Simulation summary

## In3AuCa2 (Pmm2, No. 25)
r²SCAN results
formation energy: -0.64 eV per atom

## Al3MnTa2 (P6_3/mmc, No. 194)
r²SCAN results
largest spin moment within a sphere: 2.97 μB
best other order less best altermagnet: -47 meV per magnetic atom